DFT results

Crystal & Case & Functional & Remark & Result \\
\hline
(2×1)-reconstructed Si(100) surface with each dimer atom capped by a single H & band of the Si-H stretch of SiH bonded to three Si (one mode per cell) at the reacting site after the step Si-H* + HfCp(NMe2)3 → Si-Hf(C5H5)(NMe2)2* + HNMe2, 1.2 nm² cell & rev-vdW-DF2 & the product may have lower forms & vibrational frequency in the harmonic approximation 2059 cm^-1 \\
unsupported (011) nanosheet comprising 8 cationic layers of orthorhombic Pca21-HfO$_{2}$ & polar axis c, at +1.5% biaxial strain, bare & r2SCAN+rVV10 & not checked against measurements; it may have no barrier to the lower form; only metastable & mean cation–O bond length for 2-coordinate O on the positively polarized surface 2.00 Å; average Bader charge of 2-fold coordinated O on the positive polar surface -1.28 e; mean cation–O bond length for 3-coordinate O on the positively polarized surface 2.14 Å; average Bader charge of 3-fold coordinated O on the positive polar surface -1.33 e \\
amorphous Al$_{2}$O$_{3}$ with 7.2 OH/nm² & Mo(CO)6 adsorbed on a full inhibitor layer of butanoic acid (bound by nPrCOOH + OH* → C4H7O2* + H2O; 4.5 per nm²), 1.11 nm² cell & HSE06-D3(BJ)//r2SCAN+rVV10 & not checked against measurements; one patch of a glass that a learned potential made; the slab has a lower form & molecular adsorption energy (negative if bound) -0.51 eV \\
amorphous oxide with a metal composition of In:Ga:Zn = 1:1:2 & mean spectrum of 8 random O atoms, defect-free, quenched sample 2, 1 eV broadening, energy scale calibrated to ZnO's measured peak & r2SCAN with half a core hole & such values missed their lab check; a learned potential made the glass & O K-edge onset energy (σ = 0.25 Mb) 531.80 eV; O K-edge XAS centroid (528–548 eV) 538.78 eV; O K-edge XAS peak position (only peak) 537.2 eV \\
the gas-phase dissociative ionization e⁻ + Sn(NH2)3 → Sn(NH2)2⁺ + NH2 + 2 e⁻ & - & ωB97M-V//ωB97X-D3(BJ) & not checked against measurements & thermodynamic energy threshold E$_{thr}$ at 0 K 9.71 eV \\
gas-phase dissociation GeMe3(NHtBu) → GeMe2(NHtBu) + CH3 & - & B2GP-PLYP-D3(BJ)//ωB97X-D3(BJ) & not checked against measurements & 0 K bond dissociation energy 3.25 eV \\
(101) surface of α-cristobalite SiO$_{2}$ with a single-silanol density of 4.9 nm⁻² & surface O atom (bonded to Si, and to Si of the adsorbate; level with the adsorbate-free surface's top heavy atom) beside the adsorbed product of the step O-H* + SiMe2(NMe2)2 → O-SiMe(NMe2)2* + CH4, coverage 0.61 per nm² & HSE06 ΔSCF on r2SCAN+rVV10 geometries & its lab check passed, but had no case like this; the product may have lower forms & binding energy E$_{b}$ of the oxygen 1s level with respect to the vacuum level of the surface without adsorbates (calibrated to one measured line) 537.57 eV; ΔBE(O 1s) vs. the substrate peak -0.38 eV \\
adsorbate-free Ru(0001) & surface Ru atom (bonded to 9 Ru, and to 2 C of the adsorbate; 0.1 Å above the adsorbate-free surface's top heavy atom; one of 2 alike) beside intact adsorbed 3-hexyne, coverage 0.99 per nm² & PBEsol ΔSCF on r2SCAN+rVV10 geometries & its lab check passed, but had no case like this & Ru 3d5/2 BE (vs. E$_{F}$, one-point calibration to experiment) 279.84 eV; ΔBE(Ru 3d5/2) vs. the substrate peak -0.15 eV \\
a 6-atom Rh cluster on bare TiC(100) & unreacted with the surface & RPBE & the same calculation in r2SCAN+rVV10 missed its lab check; a larger cell may hold a lower, longer shape & energy of the heaped or upright form less the flat-lying form 0.88 eV \\
a-Zn$_{2}$SiO$_{4}$ & reaction Si-O + H2O → Si-OH + H-O of one molecule with one Si-O bond, at one 1.66 Å bond picked as typical, with the attacked Si bonded to 4 O, and the leaving O to 2 Si and 1 Zn at angles of 120° and 121° to the bond & r2SCAN+rVV10 & this method missed its lab check on reaction energies; a learned potential made the glass; other bonds change too; the search is unsure in glasses with a metal; includes a lasting rearrangement of the glass & net reaction energy E$_{rxn}$ (reference: molecule in vacuum and empty glass matrix, negative values favorable) 0.56 eV \\
the reaction Si(CH3)2(OH)* → Si(CH3)2* + OH* on Mo(110) & - & rev-vdW-DF2 & - & d$_{TS}$(Si-O), breaking bond 2.96 Å; transition-state imaginary-mode wavenumber with immobile slab atoms, sign dropped 88 cm^-1; net QTAIM charge on the adsorbate in the transition state -0.76 e; zero-point vibrational energy correction to the forward reaction barrier -0.06 eV \\
the gas-phase ion-pair formation e⁻ + SiF(NMe2)3 → Si(NMe2)3⁺ + F⁻ + e⁻ & - & r2SCAN-D4//ωB97X-D3(BJ) & not checked against measurements & thermodynamic energy threshold E$_{thr}$ at 0 K 8.54 eV \\
aqueous reaction H2O2 + H16GeSi9 (SMILES [SiH2]1[SiH]2[SiH2][SiH]3[SiH2][SiH]1[SiH2][GeH]([SiH2]2)[SiH2]3) → H2O + H16GeOSi9 (SMILES [O]1[SiH2][SiH]2[SiH2][SiH]3[SiH2][SiH]([SiH2]2)[SiH2][GeH]1[SiH2]3) & undissociated molecules at 1 mol/L in pure water, no explicit solvent & LC-ωPBE-D3(BJ)/SMD//B3LYP-D4 & checked against only a few measurements & reaction Gibbs energy Δ$_{r}$G at 25 °C -385.9 kJ mol⁻¹ \\
InSb & nitrogen in an interstitial position & DD-RSH-CAM & - & nearest-neighbour N–Sb distance, charge state +1 2.05 Å; nearest-neighbour N–Sb distance, charge state 0 2.00 Å \\
surface reaction CH$_{3}$CH(CH$_{2}$)CH$_{3}$_ads → CH$_{3}$C(CH$_{2}$)CH$_{3}$_ads + H_ads on CoAl(110), Al/Co termination & - & optB88-vdW//rev-vdW-DF2 & the same calculation in rev-vdW-DF2 missed its lab check & forward activation barrier from the adsorbed reactant 0.26 eV \\
AlAs & carbon-on-aluminum substitution & r2SCAN & - & nearest-neighbour C–As distance, charge state +1 2.13 Å; off-center displacement of C (charge state +1) 0.01 Å; nearest-neighbour C–As distance, charge state 0 2.14 Å; off-center displacement of C (charge state 0) 0.00 Å; nearest-neighbour C–As distance, charge state -1 2.19 Å; off-center displacement of C (charge state -1) 0.02 Å \\